Calculated properties

compound	functional	calculated energy gap [eV]
stannite Cu₂HgGeTe₄	HSE06	0.4